Computed values

1. Co₃Y (#63): r2SCAN meta-GGA states at the Fermi level per eV per atom of its element (Y 4d) 0.41, states at the Fermi level per eV per atom of its element (Co 3d) 0.58
2. Tl2TeI8 (C2/m): r2SCAN+rVV10 volume 43.2 Å³ per atom
3. PuY₂K₃O₆ (#12): r2SCAN shifted to the HSE06 gap refractive index at 589 nm (nearly perpendicular to the ab plane) 1.81, refractive index at 589 nm (at 7° from a) 1.94, refractive index at 589 nm (along b) 1.95
4. LiPtGa2 (Fm-3m): r2SCAN meta-GGA permittivity at 633 nm (ε1) -6.1, permittivity at 633 nm (ε2) 10
5. Zr2Ti3Co2 (C2/m): r2SCAN meta-GGA mean Bader charge (Zr) 1.06 e, mean Bader charge (Ti) 0.68 e, mean Bader charge (Co) -2.08 e
6. Ga₂Co₂₁B₆ (#225): r2SCAN meta-GGA mean Bader basin volume (Co) 10.2 Å³, mean Bader basin volume (Ga) 11.6 Å³, mean Bader basin volume (B) 7.3 Å³
7. Mo₄Ta₃Ti (#123): r2SCAN meta-GGA elastic constant (C11) 294 GPa, elastic constant (C12) 209 GPa, elastic constant (C13) 166 GPa, elastic constant (C33) 334 GPa, elastic constant (C44) 38.1 GPa, elastic constant (C66) 81.7 GPa
8. Ga₂PtMg (#63): r2SCAN meta-GGA interband ε2 (0.5 eV) 65, interband ε2 (0.75 eV) 34, interband ε2 (1 eV) 26, interband ε2 (1.25 eV) 26, interband ε2 (1.5 eV) 23, interband ε2 (2 eV) 13